| formula | symmetry | system | functional | remark | result |
|---|---|---|---|---|---|
| tetragonal Sn2TiO4 | #135 | Mo atom occupying a Sn lattice site, 1 out of 8 | r2SCAN meta-GGA | - | c-axis lattice parameter 5.949 Å; average distance from the dopant site to its 3 nearest neighbors 1.962 Å; relative change in volume per atom -1.633 % |
| MgCdHg2S4 | P-4m2 | - | HSE06 hybrid DFT | doubtful: two programs disagree under PBEsol | c-axis lattice parameter 11.61 Å |
| GeSb2Te4 | R3m | Ru substituting for Ge, 1 in 4 | r2SCAN+rVV10 | doubtful | c-axis lattice parameter 42.78 Å |
| CdHg2Zn2Te5 | P1 | Al substituting for Zn (site 2 of 2), 1 in 6 | r2SCAN meta-GGA | - | c-axis lattice parameter 18.60 Å; average distance from the dopant site to its 4 nearest neighbors 2.700 Å; relative change in volume per atom 1.453 % |